Calculated properties

Crystal, System, Theory, Remark, "E_coads of both molecules prior to reaction, negative for binding [eV]", E_rxn (non-interacting reactants to non-interacting products) [eV], E_rxn at the preferred site among those considered (non-interacting reactants to non-interacting products) [eV], "Energy of reaction with all products still adsorbed, relative to the isolated reactants [eV]", E_des (both gaseous products) [eV]
β-Si3N4(0001) surface with 6.0 NH2/nm² and 6.0 NH/nm², "reaction N-Ti(NMe2)3* + NH3 + NH3 → N-Ti(NH2)(NMe2)2* + HNMe2 + NH3 (co-reactant's ligand exchange; following N-H* + Ti(NMe2)4 → N-Ti(NMe2)3* + HNMe2; the grafted Ti is bonded to one NH of the surface), A_cell = 1.50 nm²", RPBE//r2SCAN+rVV10, not checked against measurements, 0.26, -0.35, -0.40, 0.82, -1.18